Calculated properties

crystal; system; method; remark; nuclear quadrupole coupling constant C_Q of ⁷¹Ga [MHz]
a-InGaZnO4 model prepared by cooling at 3 K/ps; "Ga atom (bonded to 4 O; 2.89 Å from the defect) at interstitial H (charge -1; as H on metal; nearest metals Ga at 1.6 Å, Zn at 1.8 Å, Zn at 2.5 Å, Ga at 2.6 Å and Zn at 2.7 Å)"; LAK on r2SCAN geometries; "such values missed their lab check; a learned potential made the glass; usually not the lowest form at this charge"; -12.5